MnLiAs in P4/nmm
functional: r2SCAN meta-GGA
density: 4.35 g/cm³
cohesive energy: 3.27 eV/atom
measured: density = 4.02 g/cm³ (LiMnP type, measured density)

Cu₅Li₉Si₅ in R3m
functional: r2SCAN meta-GGA
density: 3.74 g/cm³
energy above competing phases: -9 meV/atom
cohesive energy: 3.28 eV/atom
states at Fermi level: 0.22 per eV per atom

Li2AgBiBr6 in C2
functional: r2SCAN+rVV10
density: 4.97 g/cm³
energy above competing phases: 6 meV/atom
cohesive energy: 2.89 eV/atom

ferroelectric lithium tantalate
functional: DFT (PBEsol)
density: 7.46 g/cm³
measured: density = 7.45 g/cm³ (3m, single crystal)

Sb₂As₂Se₅I₂ in C2
functional: r2SCAN+rVV10
density: 5.10 g/cm³
energy above competing phases: 52 meV/atom
cohesive energy: 2.77 eV/atom

CsBiS₂O₈ in P-3
functional: r2SCAN+rVV10
density: 4.44 g/cm³
energy above competing phases: 10 meV/atom
cohesive energy: 4.39 eV/atom

In2PoSe2 in R3m
functional: r2SCAN+rVV10
density: 6.60 g/cm³
energy above competing phases: 85 meV/atom
cohesive energy: 3.08 eV/atom
states at Fermi level: 0.09 per eV per atom

NaSbTe2 in C2/c
functional: r2SCAN meta-GGA
density: 4.97 g/cm³
energy above competing phases: -30 meV/atom
cohesive energy: 2.58 eV/atom
measured: NaSbTe2 (cubic, Fm-3m): density = 5.24 g/cm³ (calculated from lattice parameters; quenched, metastable)

NbI₂Cl₃ in C222₁
functional: r2SCAN+rVV10
density: 4.13 g/cm³
energy above competing phases: 31 meV/atom
cohesive energy: 3.40 eV/atom

ThBaN₂ in P6₃/mmc
functional: r2SCAN+rVV10
density: 8.49 g/cm³
energy above competing phases: -112 meV/atom
cohesive energy: 6.04 eV/atom

Li2Ti2CO2 in R-3m
functional: r2SCAN meta-GGA
density: 4.05 g/cm³
cohesive energy: 5.58 eV/atom
states at Fermi level: 0.119 per eV per atom

Th3P4-type Pa₃As₄
functional: r2SCAN meta-GGA
density: 10.37 g/cm³
energy above competing phases: -39 meV/atom
cohesive energy: 5.56 eV/atom
states at Fermi level: 1.31 per eV per atom

ordered CsHg₀.₅Cd₀.₅Cl₃ in Fm-3m
functional: r2SCAN+rVV10
density: 4.54 g/cm³
energy above competing phases: 7 meV/atom
cohesive energy: 2.83 eV/atom

RuNaO₂ in C2/m
functional: r2SCAN meta-GGA
density: 6.02 g/cm³
energy above competing phases: 62 meV/atom
cohesive energy: 4.57 eV/atom
states at Fermi level: 0.11 per eV per atom

AuKC₃ in P-3m1
functional: r2SCAN+rVV10
density: 5.44 g/cm³
energy above competing phases: 55 meV/atom
cohesive energy: 5.65 eV/atom
states at Fermi level: 0.25 per eV per atom

La2MgH4O2 in I4/mmm
functional: r2SCAN meta-GGA
density: 4.33 g/cm³
cohesive energy: 4.30 eV/atom

PSBr in Pbcm
functional: r2SCAN+D4
density: 2.72 g/cm³
energy above competing phases: 35 meV/atom

In₅Hf₂ in P4/mbm
functional: r2SCAN+rVV10
density: 9.65 g/cm³
energy above competing phases: -41 meV/atom
cohesive energy: 4.06 eV/atom
states at Fermi level: 0.46 per eV per atom

CaLuReO6 in P2
functional: r2SCAN meta-GGA
density: 5.99 g/cm³
cohesive energy: 6.07 eV/atom

low-temperature monoclinic bismuth(III) phosphate
functional: r2SCAN meta-GGA
density: 6.79 g/cm³
energy above competing phases: -88 meV/atom
measured: BiPO4 (P21/m): density = 6.323 g/cm³

Zr₂PdSeS₃ in Pm
functional: r2SCAN meta-GGA
density: 5.06 g/cm³
energy above competing phases: 43 meV/atom
cohesive energy: 5.29 eV/atom

K₄GeSi₂Te₆ in C2
functional: r2SCAN meta-GGA
density: 3.83 g/cm³
energy above competing phases: 22 meV/atom
cohesive energy: 3.05 eV/atom

Cs₃NbO₈ in I-42m
functional: r2SCAN meta-GGA
density: 4.49 g/cm³
energy above competing phases: 76 meV/atom
cohesive energy: 4.14 eV/atom

rock-salt lutetium bismuthide
functional: r2SCAN meta-GGA
density: 10.69 g/cm³
energy above competing phases: -310 meV/atom
cohesive energy: 4.22 eV/atom
states at Fermi level: 0.11 per eV per atom

CoVP₂ in P6₃/mmc
functional: r2SCAN meta-GGA
density: 5.67 g/cm³
cohesive energy: 4.69 eV/atom
states at Fermi level: 0.56 per eV per atom

Pb₄OSe₃ in Pmmn
functional: r2SCAN+rVV10
density: 8.25 g/cm³
energy above competing phases: 55 meV/atom
cohesive energy: 3.69 eV/atom

SrBaNCl in R3m
functional: r2SCAN+rVV10
density: 4.59 g/cm³
energy above competing phases: 3 meV/atom
cohesive energy: 4.27 eV/atom

sodium tantalum oxide in R3m
functional: r2SCAN meta-GGA
density: 6.80 g/cm³
energy above competing phases: 23 meV/atom
cohesive energy: 6.39 eV/atom
measured: NaTaO3 (perovskite type, Pnma): density = 7.119 g/cm³ (X-ray cell volume)

Pb₃PdCa₃Li₂ in P-6m2
functional: r2SCAN meta-GGA
density: 6.40 g/cm³
energy above competing phases: 14 meV/atom
cohesive energy: 3.06 eV/atom
states at Fermi level: 0.29 per eV per atom

AlLi₂B₂ in R-3m
functional: r2SCAN+rVV10
density: 1.68 g/cm³
energy above competing phases: 124 meV/atom
cohesive energy: 4.02 eV/atom
states at Fermi level: 0.25 per eV per atom

Bi2Se3 in Imm2
functional: r2SCAN+rVV10
density: 7.12 g/cm³
cohesive energy: 3.00 eV/atom
measured: Bi2Se3 (R-3m): cohesive energy = 2.62 eV per atom (heats of formation); Bi2Se3 (paraguanajuatite, R-3m): density = 7.68 g/cm³ (single crystal)

Th2Tc3Ga in R-3m
functional: DFT (PBEsol)
density: 12.23 g/cm³
states at Fermi level: 0.79 per eV per atom